DFT results

| formula | system | theory | remark | desorption energy (E_des) of the etch product [eV] |
|---|---|---|---|---|
| amorphous HfO2 (6.7 F nm⁻²) | reaction Hf(TMEDA)* + 4 F* → Hf vacancy + HfF4(TMEDA)(g) (TMEDA = tetramethylethylenediamine) at a top Hf atom (originally bonded to 5 F and 1 O), simulation cell with a 1.19 nm² cross-section parallel to the surface | ωB97M-V//r²SCAN+rVV10 | not checked against measurements; a state may be metastable; one patch of a glass that a learned potential made; the surface is metastable, as it has a lower form | 4.46 |
| fluorinated ZnO(10-10) in the wurtzite structure, 11.9×10¹⁴ F/cm² | reaction Zn(CH3CN)* + 2 F* → Zn vacancy + ZnF2(CH3CN)(g) at a top Zn atom (originally bonded to 4 F and 1 O), simulation cell with a 1.34 nm² cross-section parallel to the surface | HSE06-D3(BJ)//r²SCAN+rVV10 | not checked against measurements; the surface is metastable, as it has a lower form | 2.83 |
| β-ZrF4 (100) surface | reaction Zr(acac)3* + F* → Zr vacancy + ZrF(acac)3(g) at a top Zr atom (originally bonded to 6 F), simulation cell with a 1.54 nm² cross-section parallel to the surface | HSE06-D3(BJ)//r²SCAN+rVV10 | not checked against measurements; a state may be metastable; crowded by its periodic images | 4.09 |
| fluorinated alpha-Al2O3(0001), 10.2 F/nm² | reaction AlH2* + F* → Al vacancy + AlH2F(g) at a top Al atom (originally bonded to 3 F and 3 O), rebuilt surface geometry, in-plane cell area 1.37 nm² | rev-vdW-DF2//r²SCAN+rVV10 | not checked against measurements; a state may be metastable; the starting site has a lower form; the surface has many rebuilt forms, and lower ones may exist | 3.10 |
| amorphous AlF3 | reaction Al(hfac)3* → Al vacancy + Al(hfac)3(g) at a top Al atom (originally bonded to 5 F), simulation cell with a 1.39 nm² cross-section parallel to the surface | RPBE//r²SCAN+rVV10 | not checked against measurements; a state may be metastable; crowded by its periodic images; one site of one small amorphous model | -0.76 |
| amorphous AlOF | reaction Al(NH3)* + 3 F* → Al vacancy + AlF3(NH3)(g) at a top Al atom (originally bonded to 4 F and 2 O), in a rebuilt form of the surface, 1.39 nm² cell | HSE06-D3(BJ)//r²SCAN+rVV10 | not checked against measurements; a state may be metastable; one site of one small amorphous model | 4.73 |
| fluorinated monoclinic ZrO2(-111) surface at a F coverage of 18.0 nm⁻² | reaction Zr(CH3)2* + 2 F* → Zr vacancy + ZrF2(CH3)2(g) at a top Zr atom (originally bonded to already come out onto the surface, 6.4 Å from its site, and has 6 F), rebuilt surface geometry, in-plane cell area 1.33 nm² | ωB97M-V//r²SCAN+rVV10 | not checked against measurements; includes a rearrangement of the surface; the surface has many rebuilt forms, and lower ones may exist; the surface is metastable, as it has a lower form | 2.26 |
| amorphous HfF4 | reaction HfBr4* → Hf vacancy + HfBr4(g) at a top Hf atom (originally bonded to 6 F), 1.39 nm² cell | RPBE//r²SCAN+rVV10 | not checked against measurements; a state may be metastable; one site of one small amorphous model | -0.83 |
| LaF3(0001) | reaction La(NMe2)* + 2 F* → La vacancy + LaF2(NMe2)(g) at a top La atom (originally bonded to 9 F), 1.33 nm² cell | RPBE//r²SCAN+rVV10 | not checked against measurements | 2.33 |
| NiCl2 (10-14) | reaction Ni(THF)2* + 2 Cl* → Ni vacancy + NiCl2(THF)2(g) at a top Ni atom (originally bonded to 5 Cl), simulation cell with a 1.44 nm² cross-section parallel to the surface | ωB97M-V//r²SCAN+rVV10 | not checked against measurements | 2.67 |